Calculated properties

dilead molybdate (Pb2MoO5) (C2/m); r²SCAN; net moment 0.00 μB per atom
niobium digermanide (NbGe2) (P6_222); r²SCAN; net moment 0.00 μB per atom
Zr2RhCu (P2_1/m); r2SCAN+rVV10; net moment 0.00 μB per atom
Ni2Bi3 (C2/m); r²SCAN; net moment 0.00 μB per atom
NdDyTe2 (P6_3mc); r2SCAN+rVV10 (remark: 4f moments left out); net moment 0.00 μB per atom
monoclinic bismuth scandate; r2SCAN+rVV10; net moment 0.00 μB per atom
ScMg2Ni (Cmcm); r²SCAN; net moment 0.00 μB per atom
BaIn (Pm-3m); r²SCAN; net moment 0.00 μB per atom